DFT results

We ran r2SCAN meta-GGA on an As antisite on the In site (As_{In}) in CuAu-I ordered InGaAs₂ (q = +2, mostly random alloy modeled by alternating In/Ga (001) layers) (remark: such values missed their lab check, which had only other elements; one k-point can split like atoms by about 0.3 eV) and found that its initial-state In 3d binding-energy shift from the perfect crystal (mean over 4 atoms 4.2 Å from the defect's centre) is 0.48 eV and its initial-state Ga 2p binding-energy shift from the perfect crystal (mean over 7 atoms 4.2 Å from the defect's centre) is 0.51 eV.